Computed values

LDA predicts that zircon-type ScPO4 [No. 141] (-0.5% biaxial strain in the (001) plane) has a hole mass (harmonic mean over directions) of 2.056 m_e, an energy relative to the unstrained cell of 0.511 meV/atom and a mean in-plane stress, positive in tension of -1.640 GPa.

GGA-PBE gives Ga7P4As3 [Cm] a hole mass (harmonic mean over directions) of 0.156 m_e.